crystal & symmetry & case & theory & remark & p contribution to the site's PAW-sphere spin magnetisation [electrons] \\
\hline
ZnGaInO4 & No. 10 & complex formed by F on the O site and a F interstitial, Ga and Zn ordered in rows, charge +2, spin 1, on the O site with 2 Ga and 2 Zn at a mean 1.99 Å, about C1 symmetry, nucleus: O with 1 Ga at 1.94 Å and 2 Zn at 2.05 Å, with the most spin & HSE06 & the defect's images may have set the spin's place & 0.634 \\
beta-Si3N4 & - & Cr on the Si site, charge 0, spin 1, about Cs symmetry, nucleus: N with 2 Si at 1.73 Å and 1 Cr at 1.79 Å, 1.79 Å from the atom with the most spin & HSE06 & - & -0.037 \\